Calculated properties

We ran r2SCAN with HSE06 band edges on interstitial Ti in ferroelectric LiTaO3 (R3c) (remark: a lower state may be missing; the guest may have taken a host atom's site; less sure for a partly filled d or f shell; a charge may not be stable; the host's gap is unsure) and found that its E(3+/2+) - E_VBM is 4.56 eV, its E_CBM - E(3+/2+) is 0.87 eV, its E(2+/1+) - E_VBM is 4.72 eV and its E_CBM - E(2+/1+) is 0.71 eV.
When CH3CH2CH2CH2* → CH3CH2CH2CH* + H* on Ni/Si-terminated NiSi(111) is calculated with optB88-vdW//rev-vdW-DF2 (remark: not checked against measurements), the ΔrE for separately adsorbed species is 0.14 eV.
When (Zn, Ta)-codoped w-GaN with Zn on 33.3% and Ta on 16.7% of cation sites (zero stress, one Ga24Zn16Ta8N48 special quasirandom structure (SQS)) is calculated with r2SCAN+rVV10 (remark: not checked against measurements), the squared thickness-mode coupling factor k_t² is 5.9 %.
When the loss of one O atom from adsorbed CO2 to the Rh(211) surface, leaving CO* and O* is calculated with harmonic transition-state theory on r2SCAN+rVV10//rev-vdW-DF2 (remark: the same calculation in rev-vdW-DF2 missed its lab check on barriers; the slab's lower magnetic state isn't used), the log10(kf/s⁻¹) at 200 °C is 6.2, the log10(kf/s⁻¹) at 300 °C is 7.4, the log10(kf/s⁻¹) at 400 °C is 8.3, the log10 of the reverse rate constant in s⁻¹ at 300 °C, per site at unit coverages is 2.0 and the log10 of the reactive uptake coefficient per gas-surface collision at T = 300 °C is -0.3.
When CCHCHC adsorbed on the silicon-terminated (021) face of the C49 polymorph of TiSi2 (a axis shortest, b axis longest) is calculated with RPBE//rev-vdW-DF2 (remark: the same calculation in rev-vdW-DF2 missed its lab check), the reaction energy of formation from gaseous CH4 and gaseous H2 is 6.03 eV.
We ran GGA-PBEsol on sulfur substituted for silicon at the Σ11 (113)[1-10] symmetrical tilt grain boundary in fluorite-structured CoSi2 (0.94 nm² per solute atom) (remark: not checked against measurements) and found that its E_seg,min (from a substitutional site in bulk CoSi2, negative if bound) is -0.38 eV.
When monoclinic Ga2O3 (β phase, C2/m) with a substitutional In density of 9.5×10²⁰/cm³ (2.5% of the Ga lattice sites) (ordered array of neutral impurities, 6 nearest-neighbor O, pure host's r2SCAN lattice, spin-orbit coupling neglected) is calculated with HSE06 on r2SCAN geometries (remark: not checked against measurements), the dopant-induced VB edge shift (host-core reference) is -0.007 eV, the fraction of spectral weight preserved at the valence band edge is 99 %, the In-projected weight of the valence-band edge is 0.3 %, the doping-induced conduction band edge shift (aligned at the host cores) is 0.008 eV, the remaining spectral weight at the bottom of the conduction band is 100 % and the In share of the CB edge is 2.1 %.
When the metal atom (of those within 4 Å) whose 1s level changes most at interstitial H (charge +1) in amorphous indium gallium zinc oxide with an atomic ratio of In:Ga:Zn = 1:1:2 is calculated with r2SCAN ΔSCF (remark: not checked against measurements; a learned potential made the glass), the site-to-site variation (1σ) in the Ga 2p core-level shift across the 7 sites where the atom in question is Ga is 0.16 eV.
When a surface W atom (bonded to 10 W, and to C and Co of the adsorbate; level with the adsorbate-free surface's top heavy atom) beside the adsorbed product of the step CoCp(CO)2 → Co(C5H5)(CO)* + CO* on bare (110)-oriented tungsten surface (adsorbed at a surface density of 0.88 × 10¹⁴ per cm²) is calculated with r2SCAN ΔSCF on r2SCAN+rVV10 geometries (remark: its lab check passed, but had no case like this; the product may have lower forms), the binding energy of the W 4f7/2 photoemission line (zero at the Fermi level, calibrated using one measured line) is 31.11 eV, the ΔBE(W 4f7/2) vs. the substrate peak is -0.28 eV, the W 4f7/2 XPS shift due to initial-state effects, measured from the substrate's own peak is -0.20 eV and the final-state term of ΔEB(W 4f7/2) relative to the substrate peak is -0.08 eV.
We ran ωB97M-V//ωB97X-D3(BJ) on gaseous Mo(CO)(NH3) (name: ammine(carbonyl)molybdenum) (remark: spin-contaminated) and found that its energy change on structural relaxation of the anion after vertical electron attachment is -0.01 eV.
We ran RPBE//rev-vdW-DF2 on Al(EtCp)Cl2 adsorbed on Al/Co-terminated CoAl(110) (remark: the same calculation in rev-vdW-DF2 missed its lab check on binding energies) and found that its ΔG_ads (harmonic approximation, 200 °C, 10 Pa) is 0.35 eV, its ΔG_ads (harmonic approximation, 300 °C, 10 Pa) is 0.67 eV and its ΔG_ads (harmonic approximation, 400 °C, 10 Pa) is 0.97 eV.
We ran r2SCAN on HSE06 geometries on interstitial Ru in monoclinic HfO2 (P21/c) (charge -1, spin 1/2, about C1 symmetry, nucleus: O with 1 Ru at 2.11 Å and 4 Hf at 2.13 to 2.35 Å, 2.11 Å from the atom with the most spin) (remark: this charge is never the stable one) and found that its electric quadrupole interaction constant eQV_zz/h of O-17 is -2.57 MHz and its atomic spin population (Voronoi partitioning) is 0.003 electrons.